Calculated properties

the reaction SiH2I2* → SiHI2* + H* on Ni-terminated δ-Ni2Si(100) (axes b < a < c) precovered with 5.7 I per nm², 1.05 nm² cell; RPBE//rev-vdW-DF2; reverse activation barrier from the separately adsorbed products: 0.46 eV; energy of the transition state relative to the gas-phase reactant: 1.12 eV; energy of the transition state less that on the clean surface, both relative to the gas: 2.54 eV
amorphous In-Ga-O with In:Ga = 3:1, In atom (neighbours O at 2.03, 2.10, 2.10, 2.20 and 2.34 Å; nearest metal Ga at 3.19 Å; 2.36 Å from the defect) at an O vacancy (charge +2; the missing O was bonded to 2 In and 2 Ga; nearest metals Ga at 2.2 Å, Ga at 2.3 Å, In at 2.3 Å, In at 2.4 Å and Ga at 3.6 Å); r2SCAN (remark: such values missed their lab check, which had only other elements; a learned potential made the glass); quadrupole coupling C_Q of ¹¹⁵In: -255 MHz; field-gradient asymmetry η: 0.66
CH4 on fluorinated wurtzite ZnO(0001) (5.6 bridging F/nm²), adsorbed as the whole molecule, 0.92 per square nanometre; r2SCAN+rVV10 (remark: the slab has an unscreened polarization field); shortest nonbonded distance from adsorbate C to surface Zn: 3.05 Å; largest change in C-H bond length on adsorption: 0.005 Å
amorphous In-Zn-O with In:Zn = 1:2, O atom (bonded to 1 In and 3 Zn; 2.74 Å from the defect) at interstitial H (charge -1; as H on metal; nearest metals Zn at 1.6 Å, In at 1.8 Å, Zn at 2.4 Å, Zn at 2.9 Å and Zn at 3.1 Å); r2SCAN (remark: not checked against measurements; a learned potential made the glass; usually not the lowest form at this charge; without the cell's charged background, about 0.2 eV higher per unit of positive charge; with the core hole its sign may differ); initial-state O 1s binding-energy shift (relative to its element's mean in the defect-free film): -0.21 eV; initial-state O 1s binding-energy shift (relative to the same atom without the defect): -0.14 eV
amorphous SiO2 with 1.4 × 10¹⁴ free OH groups/cm², etch step (*O)SiF3 + H2O(g) → *OH + SiF3(OH)(g) (H2O breaking the last Si-O back bond; once the site has reacted with 2 HF), Si center with bond distances of 1.56, 1.57 and 1.58 Å to F and 1.59 Å to O before reaction, 1.59 Å bond cleaved, 1.45 nm² simulation cell; HSE06-D3(BJ)//r2SCAN+rVV10 with a ωB97M-V cluster correction (remark: not checked against measurements; one patch of a glass that a learned potential made; one site of one small amorphous model; the surface is metastable, as it has a lower form); adsorption energy before reaction (negative if bound): -0.57 eV; reaction energy (from the separated reactants to the separated products): 0.34 eV; reaction energy (from the separated reactants to the adsorbed products, before desorption): -0.45 eV; desorption energy of the gaseous product: 0.79 eV
amorphous In-Ga-Zn oxide (In:Ga:Zn = 5:1:6), O atom (bonded to 2 In and 1 Zn; to 2 In and 2 Zn without the defect; 2.60 Å from the defect) at interstitial H (charge -1; as H on metal; nearest metals Zn at 1.6 Å, In at 2.0 Å, Zn at 2.4 Å, Zn at 2.6 Å and Zn at 3.2 Å); r2SCAN (remark: not checked against measurements; a learned potential made the glass; usually not the lowest form at this charge; includes a lasting rearrangement of the glass; without the cell's charged background, about 0.2 eV higher per unit of positive charge; with the core hole its sign may differ); initial-state O 1s binding-energy shift (relative to its element's mean in the defect-free film): -0.25 eV; initial-state O 1s binding-energy shift (relative to the same atom without the defect): 0.10 eV
amorphous In-Zn oxide (In:Zn = 5:1), O atom (neighbours In at 2.09 Å (which has 4 O), In at 2.13 Å (4 O), In at 2.26 Å (6 O), In at 2.34 Å (6 O); 2.61 Å from the defect) at an O vacancy (charge +2; the missing O was bonded to 3 In and 1 Zn; nearest metals Zn at 2.5 Å, In at 2.6 Å, In at 2.7 Å, In at 2.7 Å and In at 3.0 Å), 1 eV broadening, energy scale calibrated to ZnO's measured peak; r2SCAN with a full core hole (remark: not checked against measurements; a learned potential made the glass); peak cross-section of the O K-edge absorption (1st of 2 peaks): 1.07 Mb; peak cross-section of the O K-edge absorption (2nd of 2 peaks): 0.79 Mb
zinc-blende ZnS, substitutional chromium impurity at the zinc site, μ_tot(q = 0) = 4 μB, μ_tot(q = -1) = 5 μB; HISS + one-dimensional multiphonon theory with HSE06 coupling (remark: other routes probably dominate; such values missed their lab check badly, and real capture can be far faster); direct multiphonon capture cross-section at 300 K (electron capture at charge 0): 4.6e-21 cm²
thermal MoF5–SiH3N(CH3)2 ALD cycle for MoSi2 on the Mo/Si-terminated (110) face of tetragonal MoSi2, doses: 10 Pa for 2 s then 100 Pa for 10 s, with 5 s purges; a mean-field microkinetic model on r2SCAN+rVV10//rev-vdW-DF2 (worse than guessing on published processes) (remark: this model missed its lab check; growth from the precursor alone may be false; some by-products' volatility is assumed; saturation is unsure, as dense layers rebuild the surface; no growth of MoSi2, with solid C favoured; that may be false, as this functional puts deposition too far uphill); net Mo growth per cycle (100 °C): 0.025 atoms/nm²; net Si growth per cycle (100 °C): 0.049 atoms/nm²
indium gallium zinc oxide (ZnInGaO4) in R3m, no. 160, substitutional erbium impurity at the indium site; DD-RSH-CAM (remark: this charge state isn't settled); distance from the Er atom to its nearest neighbour, O (charge +2): 2.14 Å; displacement of the Er atom from the lattice site (charge +2): 0.38 Å
clean Rh(111), band of the scissor of CH2 bonded to C and two Rh (mixed with the antisymmetric deformation of CH3 bonded to C; one mode per cell) at the reacting site before the step Et* + H* → C2H6 (earlier: C2H6 dissociates at a bond to H), simulation cell of 1.0 nm²; r2SCAN+rVV10 (remark: not checked against measurements); infrared intensity (per cell, field normal to the surface): 0.1 km/mol
bixbyite Y2O3(111) hydroxylated to 3.1 bridging OH groups per nm², band of the bend of OH bonded to three Y (the higher in wavenumber of 2 such; 2 modes per cell) at the reacting site before the step O-H* + MoO2Cl2 → O-MoO2Cl* + HCl, simulation cell of 1.9 nm²; PBEsol (remark: not checked against measurements); infrared intensity (per cell, field normal to the surface): 4.5 km/mol
HCOOH* → COOH* + H* on EtCp-precovered Ru(10-15) (1.8 EtCp/nm²), A = 1.69 nm²; RPBE//rev-vdW-DF2 (remark: not checked against measurements; an adsorbed state may be short-lived); reaction energy (each species adsorbed separately): -0.73 eV
Ir(CH2CHCH2)(CO)3* → Ir(CH2CCH2)(CO)3* + H* on Ir(211) already carrying 2.2 × 10¹⁴ CH2CHCH2/cm², A = 1.82 nm²; rev-vdW-DF2 (remark: this method missed its lab check on clean surfaces' barriers; it may split as it lands); activation barrier from the adsorbed reactant: 0.30 eV
β-Ga2O3 in C2/m, Hf on Ga's site next to a vacancy of Ga, on the Ga site with 4 O neighbours at a mean 1.84 Å and the Ga site with 4 O neighbours at a mean 1.84 Å, net spin 2 μB at charge 0 and 1 μB at charge -1; HSE06 + one-dimensional multiphonon theory (remark: it has rearranged away from the named sites; one charge is never the lowest (negative U); the carrier changes its orbital on the way; the host also self-traps holes; from an extrapolated curve; other routes probably dominate; such values missed their lab check badly, and real capture can be far faster); direct multiphonon capture cross-section at 300 K (hole capture at charge -1): 4.3e-15 cm²; direct multiphonon capture cross-section at 150 K (hole capture at charge -1): 4.2e-15 cm²; direct multiphonon capture cross-section at 450 K (hole capture at charge -1): 5e-15 cm²; direct multiphonon capture coefficient at 300 K (hole capture at charge -1): 2.6e-08 cm³/s; activation energy of the capture cross-section near 300 K (hole capture at charge -1): 0.01 eV
vanadium aluminum carbide (V2AlC) in P63/mmc, no. 194, lithium diffusion via vacancies, on the Al sublattice, in a pair with one Al vacancy; PBEsol on r2SCAN geometries (remark: not checked against measurements; activation energies built on it missed their lab check); migration barrier (within the (001) plane): 0.84 eV; top of the highest hop in which the guest moves (above the lowest guest-vacancy pair): 0.80 eV